First-principles data

In the lab, unstrained NaH (B1, Fm-3m) shows a refractive index of 1.47 (at 589 nm).
Task: estimate the PBEsol result for NaH in Fm-3m, no. 225 (-2.25% (001) biaxial strain, out-of-plane dimension fixed).
Answer: lowest ω_opt(Γ) (< 0 if imaginary) 503.9 cm⁻¹, average electronic part of the relative permittivity 3.266, orientationally averaged refractive index in the long-wavelength limit 1.807 and optical anisotropy Δn (ne − no) 0.014

Q: What does PBEsol give for InGaAlP3 in P3m1, no. 156?
A: The lowest ω_opt(Γ) (< 0 if imaginary) is 57.21 cm⁻¹.

Task: estimate the r2SCAN+rVV10 result for 2H-MoTe2 in P63/mmc (+3.6% uniaxial strain along [1-100]).
Answer: lowest ω_opt(Γ) (< 0 if imaginary) 22.71 cm⁻¹

Q: What does PBEsol give for wurtzite ZnS in P6_3mc, no. 186 (uniaxially strained by +0.8% along [11-20])?
A: The lowest ω_opt(Γ) (< 0 if imaginary) is 68.69 cm⁻¹.

Q: What does SevenNet-l3i5 (machine-learned potential) give for beta-PbO2 in P4_2/mnm, no. 136 (uniaxially strained by -1% along [001])?
A: The lowest ω_opt(Γ) (< 0 if imaginary) is 65.69 cm⁻¹.

Task: estimate the LDA result for GeSi2 in I-4m2, no. 119 ((001) in-plane biaxial strain of +1%).
Answer: lowest ω_opt(Γ) (< 0 if imaginary) 95.38 cm⁻¹

Q: What does Stillinger-Weber (force field) give for CdHg6Se3Te4 in R3m, no. 160?
A: The lowest ω_opt(Γ) (< 0 if imaginary) is 17.51 cm⁻¹.

Q: What does GFN1-xTB (tight binding) give for 4H-Si in P6_3/mmc, no. 194?
A: The lowest ω_opt(Γ) (< 0 if imaginary) is 76.19 cm⁻¹.